First-principles data

SnGeSi2O8 (space group Imm2), +2.4% biaxial strain parallel to (100) by SevenNet-l3i5 (machine-learned potential) => mean atomic volume 9.9 Å³ per atom
Ag3CuNi2Sn2 (space group P-4m2), -0.8% biaxial strain in the (001) plane by BLYP (remark: doubtful: it relaxed to a cell whose proportions differ from the given one's by over 8%) => mean atomic volume 17.5 Å³ per atom
AgLiCl2 (space group R-3m) by LDA => mean atomic volume 17.7 Å³ per atom
Cd3TeS2 (space group Cmc2_1), +2.4% uniaxial deformation along [100] by r2SCAN => mean atomic volume 28.5 Å³ per atom
ZnCdPdEu (space group F-43m) by MACE-MPA-0 (machine-learned potential) => mean atomic volume 21.8 Å³ per atom
Sr4AgCuO8 (space group C2/m), -4.5% biaxial strain in the (001) plane by MACE-MPA-0 (machine-learned potential) => mean atomic volume 13.6 Å³ per atom
CuAu-type GaInP2 by revPBE+D3(BJ) => mean atomic volume 22.5 Å³ per atom
BaSrPt2As2 (space group P-3m1) by PBEsol => mean atomic volume 24.3 Å³ per atom